Simulation summary

Within r²SCAN, MgMnRu2C (space group P4/mmm) is found to have a D(E_F) of 0.59 per eV per atom.
RbPdH3 (space group P63/mmc) was studied in r²SCAN, where its D(E_F) equals 0.091 per eV per atom.